Computed values

Ag4GeCS6 (Cm, monoclinic), (010) face, 11.8 Å film; DFT-r2SCAN (remark: doubtful: it includes the strain energy of another functional's geometry); γ_surf 0.09 J/m2
BCT-zinc oxide, (110) face, 9.8 Å film; r2SCAN+D3(BJ); γ_surf 1.31 J/m2
zinc silicon nitride (P3m1, trigonal), (11-20) face, 6.2 Å film; RPBE (remark: doubtful: it includes the strain energy of another functional's geometry); γ_surf 0.95 J/m2
NiMg (Pm-3m), (110) surface, 8.5 Å film; DFT-PBEsol; γ_surf 1.30 J/m2
Ti4NbRu5 (P4/m, tetragonal), (101) face, 5.6 Å film; DFT (LDA) (remark: doubtful: it includes the strain energy of another functional's geometry); γ_surf 3.31 J/m2
B2 ScAg (Pm-3m), (110) surface, 7.2 Å film; DFT-PBEsol; γ_surf 1.32 J/m2
orthorhombic nickel germanide (Pnma, orthorhombic), (100) face, 5.4 Å film; DFT (LDA); γ_surf 2.01 J/m2
alpha-tin monosulfide, (010) face, 8.1 Å film; PET-OMAD-S (machine-learned potential); γ_surf 0.40 J/m2
BPC2 (P2221, orthorhombic), (110) face, 8.6 Å film; DFT-PBEsol; γ_surf 2.08 J/m2
Si4C (R3m), (11-20) surface, 3.5 Å film; PET-OMat-S (machine-learned potential); γ_surf 0.66 J/m2
MoCrB2 (I41md, tetragonal), (110) face, 5.4 Å film; DFT-PBE (remark: doubtful); γ_surf 2.84 J/m2
hexagonal manganese telluride, (10-10) face, 3.7 Å film; PET-OMat-S (machine-learned potential) (remark: not the ground state); γ_surf 0.44 J/m2
silicon-II, (001) face, 6.6 Å film; DFT (LDA) (remark: doubtful: it includes the strain energy of another functional's geometry); γ_surf 1.18 J/m2; vs experiment: Si (Fd-3m): surface energy = 1.23 J/m² ({111} implied)
wurtzite aluminum phosphide, (10-10) face, 16.7 Å film; DFT (LDA); γ_surf 0.98 J/m2
L12 Ni3Mn (Pm-3m, cubic), (111) face, 4.0 Å film; PET-OMat-S (machine-learned potential); γ_surf 2.01 J/m2
alpha-TiPt, (100) face, 9.3 Å film; PET-MAD-S 1.6 (machine-learned potential); γ_surf 1.90 J/m2
reidite (zirconium silicate) (I41/a, tetragonal), (001) face, 7.8 Å film; DFT-PBE (remark: doubtful: it includes the strain energy of another functional's geometry); γ_surf 0.79 J/m2
RuNi2Si6 (Immm, orthorhombic), (110) face, 12.7 Å film; RPBE (remark: doubtful: it includes the strain energy of another functional's geometry); γ_surf 1.07 J/m2
hafnium titanate (P2/c, monoclinic), (001) face, 5.1 Å film; DFT-PBE; γ_surf 1.05 J/m2
Na2CuO2 (Immm), (010) surface, 6.8 Å film; DFT-PBE; γ_surf 0.61 J/m2
Hf4NbC3N2 (Imm2, orthorhombic), (010) face, 6.8 Å film; DFT-PBEsol; γ_surf 1.82 J/m2
theta-alumina (C2/m, monoclinic), (001) face, 21.7 Å film; DFT-PBEsol (remark: doubtful: it includes the strain energy of another functional's geometry); γ_surf 2.09 J/m2; vs experiment: Al2O3 (phase not stated): mean surface energy = 0.9 J/m²
fluorite-type scandium dihydride, (110) face, 5.0 Å film; DFT-PBEsol; γ_surf 1.45 J/m2
HfTiMo2C4 (C2/m, monoclinic), (010) face, 7.8 Å film; DFT-r2SCAN (remark: doubtful: it includes the strain energy of another functional's geometry); γ_surf 3.19 J/m2